Simulation summary

compound; symmetry; case; expt.; theory; remark; result
AcLaTl2Te4; P2/m, monoclinic; -; -; r2SCAN; -; volume 40 Å³ per atom
Zr3AlC2 MAX phase; -; substitutional S on the C site, 1 in 12; -; PBEsol; -; density of states within about 0.4 eV of the Fermi level 0.318 states/eV per atom
RbVN2; Fd-3m, cubic; neutral N vacancy, 32-atom cell, from the pure elements; -; BEEF-vdW; -; formation energy 2.5 eV
ScFeAl5; P4/mmm; Ni substituting for Fe, 1 in 4; -; optB88-vdW; doubtful: it includes the strain energy of another functional's geometry; substitution energy -0.7 eV
ZrPd2Sb; P6_3/mmc, hexagonal; (10-10) surface plane, 7.7 Å film; -; BEEF-vdW; doubtful: it includes the strain energy of another functional's geometry; surface energy 1.4 J/m²
Gd2SCl4; C2/c, monoclinic; neutral Cl-on-S antisite defect, 28-atom cell; -; r2SCAN; -; "net spin moment of the cell 55 μB; largest spin moment on one atom 6.685 μB"
Na2HgSnSe4; I-4, tetragonal; (100) surface plane, 10.1 Å film; -; TM; -; electron affinity 3.6 eV
La8Ru3Pt2; P-1, triclinic; neutral Pt-on-La antisite defect (next to 2 Pt and 2 Ru), 26-atom cell; -; r2SCAN; doubtful: the result may have an error that comes from the set-up or the analysis; mean outward shift of the defect site's first shell of neighbours -0.580 Å
YRhGa; Pnma, orthorhombic; neutral Ga vacancy, 24-atom cell; -; r2SCAN; -; "mean outward shift of the defect site's first shell of neighbours 0.068 Å; largest shift of a host atom 0.241 Å"
Ba2LaNbO6; C2/m; Mn substituting for Nb, 1 in 4; -; DD-r2SCANH; -; "calculated widest gap near the Fermi level 2.995 eV; calculated gap between filled and empty levels 1.100 eV; net spin moment of the cell 2 μB; largest spin moment on one atom 2.745 μB"
Zr8N2O3; C2/m, monoclinic; -; -; vdW-DF-cx; doubtful: it includes the strain energy of another functional's geometry; formation energy -2.0 eV per atom
Mo3MnGa2C2; P3m1, trigonal; (11-20) surface plane, 7.5 Å film; -; PBEsol; -; surface energy 2.5 J/m²
Sr2Pt4Ga3Sn; P-4m2, tetragonal; neutral native Sn interstitial, 30-atom cell; -; r2SCAN+D3(BJ); doubtful: a label or description may not fit the structure that was computed; density of states within about 0.4 eV of the Fermi level 0.406 states/eV per atom
Ca2PdNi3As4; P-4m2; neutral Ca vacancy, 30-atom cell; -; HSE06; -; density of states within about 0.4 eV of the Fermi level 0.446 states/eV per atom
BaPr2CuO5; P4/mbm, tetragonal; -; -; r2SCAN; -; "density of states within about 0.4 eV of the Fermi level 0.348 states/eV per atom; spin polarisation near the Fermi level 99.83 %; largest spin moment on one atom 1.704 μB"
Mg2La3Pt2AuIn; Amm2, orthorhombic; (010) surface plane, 19.7 Å film; -; HSE06; -; calculated band gap 0.0 eV
InGa2P3; P-4m2, tetragonal; substitutional B on the Ga site (site 2 of 2), 1 in 16; -; r2SCAN; -; "lattice constant a 3.925 Å; lattice constant c 16.80 Å; mean distance from the doped site to its 4 nearest neighbours 2.090 Å; change in volume per atom -1.978 %"
ringwoodite (magnesium orthosilicate); -; substitutional Rh on the Mg site, 1 in 8; undoped Mg2SiO4 (forsterite, Pnma): band gap = 8.8 eV (298 K, approximate value); HSE06; -; "calculated widest gap near the Fermi level 1.756 eV; calculated gap between filled and empty levels 1.756 eV; net spin moment of the cell 1 μB; largest spin moment on one atom 0.739 μB"
Ca5Cu2Cd; Fmmm, orthorhombic; substitutional Sr on the Ca site (9-fold site), 1 in 20; -; r2SCAN; -; substitution energy 0.2 eV
Sr2Ag6Sn; P-3m1, trigonal; -; -; PBEsol; -; volume 22 Å³ per atom
Ru4CuAl5; -; thin (110)-oriented layer, about 9 Å thick ({310} on the underlying cubic axes), with Pt for the outermost Ru; -; HSE12s; -; density of states within about 0.2 eV of the Fermi level 0.321 states/eV per atom
copper antimony disulfide (CuSbS2); C2/c, monoclinic; -; -; PBEsol; -; density of states within about 0.2 eV of the Fermi level 0.221 states/eV per atom
TaMo2C; P63/mmc; -; -; r2SCAN; -; "lattice constant a 3.018 Å; lattice constant c 14.26 Å; density 11.37 g/cm³; mean distance to the nearest neighbour 2.317 Å; shortest distance between two atoms 2.107 Å"
Ag2In2STe3; C2; O substituting for S, 1 in 4; -; MACE-MPA-0 (machine-learned potential); -; substitution energy -0.8 eV
In3Ga2N5; R3m; S substituting for N (site 3 of 5), 6.67% S; -; r2SCAN; -; "lattice constant a 3.441 Å; lattice constant c 42.38 Å; mean distance from the doped site to its 4 nearest neighbours 2.436 Å; change in volume per atom 4.322 %"
Ag3Sn; P6_3/mmc, hexagonal; (10-10) surface plane, 10.3 Å film; -; rev-vdW-DF2; -; work function 4.5 eV
CsScGeBr6; P312; (11-20) surface, 14.0 Å film; -; r2SCAN; -; surface energy 0.1 J/m²
CsMgTlCl6; P312; (11-20) surface, 13.3 Å film; -; HSE06; -; calculated smallest direct gap 3.172 eV
YPd4Ga8; I4/mmm, tetragonal; substitutional Sn on the Ga site (14-fold site), 3.12% Sn; -; PBEsol; -; density of states within about 0.4 eV of the Fermi level 0.335 states/eV per atom
In2CrO6; I-42m, tetragonal; -; -; PBEsol; doubtful: two programs disagree under PBEsol; extinction coefficient at 193 nm 1.398
Ca2LaGa6; P6/mmm, hexagonal; -; -; r2SCAN; without LO-TO splitting; highest zone-center phonon frequency 255 cm⁻¹
Fe4Rh5Zn; P4/mmm, tetragonal; (110) surface plane, 8.4 Å film; -; PBEsol; -; work function 4.9 eV